C occupying one Si site near the interface between (1$\bar{1}$00)-oriented 4H-SiC and its SiO$_2$ overlayer (0.3 Å into the 4H-SiC from interface 2, at a site bonded to 3 C + 1 O) was studied in HSE06 hybrid DFT (remark: one site in one model), where its total spin magnetization in charge state +1 equals 1 μ_B, its d(C–O), shortest bond of the C atom, q = +1 equals 1.319 Å, its net atomic charge on the C atom from IAO population analysis, charge state +1 equals 0.40 e and its maximum on-site spin moment from Hirshfeld partitioning, on C, charge state +1 equals 0.59 μ_B.